{"compound": "Sb4 Sr3 Zn2", "space_group": "C2/m", "system": "Mössbauer signal from 121Sb nuclei", "method": "r2SCAN+rVV10", "mean isomer shift against InSb [mm/s]": 0.71}
{"compound": "S1 Si3 Th4", "space_group": "I4/mmm", "method": "r2SCAN meta-GGA", "mean interband ε2 from 800 to 2500 nm": 13}
{"compound": "Ir1 Rh1 Sc1 Zr1", "space_group": "F-43m", "method": "r2SCAN meta-GGA", "states at the Fermi level [per eV per atom]": 0.62}
{"compound": "C10H8MnN6O4S2", "space_group": "P-1", "method": "r2SCAN+rVV10", "mean electron effective mass [electron masses]": 2.90}
{"compound": "Ca1 O4 Si1 Zn1", "space_group": "Cmcm", "method": "r2SCAN meta-GGA", "volume [Å³ per atom]": 12.0}
{"compound": "N4 Na2 Np1 Th1", "space_group": "P2/m", "method": "r2SCAN meta-GGA", "net magnetic moment [μB per atom]": 0.00}
{"compound": "MgV4O4(PO4)4", "space_group": "P-1", "method": "r2SCAN+U", "magnetisation [T]": 0.071}
{"compound": "Fe7 Y2", "space_group": "R-3m", "method": "r2SCAN meta-GGA", "mean Bader basin volume (Y) [Å³]": 15.1, "mean Bader basin volume (Fe) [Å³]": 15.6}
{"compound": "F7 Ni1 Rb3", "space_group": "P4/mbm", "method": "r2SCAN+U", "field gradient Vzz (Ni) [×10²¹ V/m²]": -0.81, "field gradient's asymmetry (Ni)": 0.51, "quadrupole coupling size (Ni) [MHz]": 3.18, "highest NQR line (Ni) [MHz]": 1.65}
{"compound": "Pt5 Ta1 Ti2", "space_group": "Ibam", "method": "r2SCAN meta-GGA", "electrons per atom (filled shells, Ti 3d)": 2.8, "band centre from the Fermi level (filled shells, Ti 3d) [eV]": -2.63, "electrons per atom (filled shells, Ta 5d)": 3.9, "band centre from the Fermi level (filled shells, Ta 5d) [eV]": -3.68, "electrons per atom (filled shells, Pt 5d)": 8.9, "band centre from the Fermi level (filled shells, Pt 5d) [eV]": -4.15}
{"compound": "Fe4 Rh1", "space_group": "R-3m", "method": "r2SCAN meta-GGA", "mean Bader basin volume (Fe) [Å³]": 11.4, "mean Bader basin volume (Rh) [Å³]": 16.7}
{"compound": "Gd3 I3 Si1", "space_group": "I4132", "method": "HSE06 hybrid DFT", "computed band gap [eV]": 0.00}
{"compound": "P2 Pd2 Rh5 Sc3", "space_group": "I4/mmm", "method": "r2SCAN meta-GGA", "colour CIELAB (L*)": 79, "colour CIELAB (a*)": -1, "colour CIELAB (b*)": 4, "colour CIELAB (C*)": 4}
{"compound": "C7H9N2NaO6", "space_group": "P-1", "method": "r2SCAN+rVV10 shifted to the HSE06 gap", "refractive index at long wavelengths": 1.79, "electronic permittivity": 3.21, "refractive index at 589 nm": 1.92, "birefringence at long wavelengths": 0.402, "birefringence at 589 nm": 0.475, "onset of direct absorption at 1 per μm [eV]": 2.44}
{"compound": "Ir1 Pt3 Sn4 Sr2", "space_group": "P-4m2", "system": "Mössbauer signal from 193Ir nuclei", "method": "r2SCAN meta-GGA", "isomer shift against Ir metal (Ir) [mm/s]": -0.60}
{"compound": "Gd2 Mg1 O2 Se2", "space_group": "P42/nmc", "method": "r2SCAN meta-GGA", "electrons per atom (filled shells, Se 4p)": 5.1, "band centre from the valence band top (filled shells, Se 4p) [eV]": -1.77}
{"compound": "Pt4 Rh1 V5", "space_group": "P4/mmm", "method": "r2SCAN meta-GGA", "states at Fermi level with spin-orbit coupling [per eV per atom]": 0.63, "cohesive energy with spin-orbit coupling [eV/atom]": 5.49}
{"compound": "C8H24Cu5N34", "space_group": "P-1", "method": "HSE06 hybrid DFT", "computed least direct gap [eV]": 2.56}
{"compound": "Cu2CoSnSe4", "space_group": "I-42m", "method": "r2SCAN meta-GGA", "mean Bader charge (Cu) [e]": 0.43, "mean Bader charge (Co) [e]": 0.76, "mean Bader charge (Sn) [e]": 1.20, "mean Bader charge (Se) [e]": -0.70}
{"compound": "HfTaMnFe", "space_group": "P4mm", "method": "r2SCAN meta-GGA", "nearest neighbours (Ta–Mn) [Å]": 2.62, "nearest neighbours (Ta–Fe) [Å]": 2.65, "nearest neighbours (Hf–Fe) [Å]": 2.72}
{"compound": "Eu1 F6 Si1", "space_group": "R-3m", "method": "r2SCAN shifted to the HSE06 gap", "refractive index at long wavelengths": 1.49, "electronic permittivity": 2.22, "refractive index at 589 nm": 1.50, "birefringence at long wavelengths": 0.017, "birefringence at 589 nm": 0.017, "Abbe number": 70}
{"compound": "Au1 O8 Pt1 S2", "space_group": "C2/m", "method": "r2SCAN meta-GGA", "mean spins with what they induce (Pt) [μB]": 1}
{"compound": "As2 Bi1 S3 Sc6", "space_group": "C2/m", "method": "r2SCAN meta-GGA", "field gradient Vzz (Bi) [×10²¹ V/m²]": 10.3, "field gradient's asymmetry (Bi)": 0.19, "quadrupole coupling size (Bi) [MHz]": 105, "highest NQR line (Bi) [MHz]": 17.4, "field gradient Vzz (As) [×10²¹ V/m²]": 0.76, "field gradient's asymmetry (As)": 0.34}
{"compound": "Cl7 Tl3 V2", "space_group": "Cmmm", "method": "r2SCAN+U+rVV10", "formation energy [eV per atom]": -1.38}
{"compound": "Ca1 Ga2 Zn1", "space_group": "Cmcm", "method": "r2SCAN meta-GGA", "resistivity times mean free path along worst axis [×10⁻¹⁶ Ω m²]": 18.7}
{"compound": "CeIrGeH", "space_group": "P-6m2", "method": "r2SCAN meta-GGA", "states at Fermi level with spin-orbit coupling [per eV per atom]": 0.75}
{"compound": "Ga1 Zn3", "space_group": "P21/m", "method": "r2SCAN meta-GGA", "formation energy [eV per atom]": 0.05}
{"compound": "Ca2 Ru1 Zn3", "space_group": "R-3m", "method": "r2SCAN meta-GGA", "unscreened plasma energy of free electrons [eV]": 3.30, "least unscreened plasma energy over polarisations [eV]": 3.07, "lowest plasmon [eV]": 4.80, "width of clear window above plasmon [eV]": 0.00, "plasmonic quality −ε1/ε2 at 633 nm": 0.12, "sunlight absorbed by an opaque piece [%]": 40}
{"compound": "KCu2MoBr8", "space_group": "P-1", "method": "r2SCAN+U+rVV10", "Curie Weiss temperature [K]": -27}
{"compound": "F2 H1 P1", "space_group": "P212121", "method": "r2SCAN+rVV10", "electrons per atom (filled shells, P 3p)": 2.1, "band centre from the valence band top (filled shells, P 3p) [eV]": -4.46, "electrons per atom (filled shells, H 1s)": 1.0, "band centre from the valence band top (filled shells, H 1s) [eV]": -5.57, "electrons per atom (filled shells, F 2p)": 5.5, "band centre from the valence band top (filled shells, F 2p) [eV]": -6.00}
{"compound": "Y5W2C7", "space_group": "Cmmm", "method": "r2SCAN meta-GGA", "volume [Å³ per atom]": 14.6}
{"compound": "F5 K2 Na1 O1 V1", "space_group": "I4mm", "method": "HSE06 hybrid DFT", "sizes of the largest moments within atomic spheres (V) [μB]": 0.74}